First-principles data

crystal, space group, theory, volume [Å³ per atom]
orthorhombic Cd3Na8S7, Imm2, r²SCAN, 25.1
tetragonal Mo5B3, I4/mcm, PBE, 11.8